DFT results

bare TiN(100) versus amorphous SiO2 with 4.1 OH per nm², initial uptake of Mo(C6H6)2 after the inhibitor (dimethylamino)trimethylsilane (100 Pa; a layer with a one-molecule gap in each cell wherever it stays), precursor partial pressure 10 Pa
functional: transition-state theory on optB88-vdW//r²SCAN+rVV10 (no better than guessing on published processes)
remark: r2SCAN+rVV10 missed its lab check on sticking probabilities; first steps on ideal surfaces, not a film's selectivity; one patch of a glass that a learned potential made; the limits are for a further step that takes 1 s or no time; the slab has a lower form; this approach missed its lab check on selectivity; uptake on SiO2 is rough
lower limit of log10 of the uptake rate on TiN(100) over that on SiO2 at 250 °C: 9.1
upper bound on log10(r_TiN(100)/r_SiO2) at 250 °C: 10.2